Computed values

- B2 RuV, Ag at the vanadium position, 1/16 substitution: r²SCAN density of states within about 0.4 eV of the Fermi energy 1.219 states/eV per atom
- cubic CsO<sub>6</sub>Te<sub>2</sub> (Fd-3m, #227), neutral N in an interstitial position, simulation box of 36 atoms: r²SCAN+SOC density of states within about 0.4 eV of the Fermi energy 0.073 states/eV per atom
- VCo3 (Pm-3m), Fe substituting for V, 1 in 8: PET-OMat-S (machine-learned potential) substitutional energy 1.03 eV
- orthorhombic As<sub>2</sub>In<sub>5</sub>PSb<sub>2</sub>(100) surface (Imm2, #44), t<sub>film</sub> = 8.8 Å: HISS+SOC calculated band gap 1.64 eV
- orthorhombic Hg<sub>2</sub>InRbTe<sub>4</sub>(010) surface (I222, #23), t<sub>film</sub> = 8.8 Å: HISS+SOC conduction band minimum below the vacuum level 3.36 eV
- Ta3MoZn8 (P3m1), Ga substituting for Zn (site 1 of 4), 1 in 24: r²SCAN+SOC density of states within about 0.4 eV of the Fermi energy 0.337 states/eV per atom
- Sn2NiF6 (P-3), sheet, 2 layers: r²SCAN+rVV10 calculated band gap 2.91 eV
- La2ScInO6 (P21/c), (010) surface, 8.5 Å film: r²SCAN+D3(BJ)-ATM ionization energy 5.88 eV
- hexagonal CN<sub>2</sub>Nb<sub>2</sub>W(11-20) surface (P-6m2, #187), t<sub>film</sub> = 5.9 Å: r²SCAN+SOC work function 4.26 eV
- monoclinic AsS<sub>2</sub>Sc<sub>3</sub> (C2/m, #12), Ge at the As position, 1/5 substitution: r²SCAN+SOC density of states within about 0.4 eV of the Fermi energy 0.425 states/eV per atom
- ReMo3Se8 (Imm2), P substitutional on Se (P_Se) (site 4 of 4), 1 of 16 replaced: HSE06+D3(BJ) (remark: doubtful: it includes the strain energy of another functional's geometry) substitutional energy -0.18 eV
- hexagonal Ni<sub>2</sub>Zn<sub>3</sub>Zr (P6/mmm, #191), neutral Zr-on-Zn antisite, 36-atom cell, chemical potentials of the pure elements: HSE06 (remark: doubtful: it includes the strain energy of another functional's geometry) defect formation energy -0.32 eV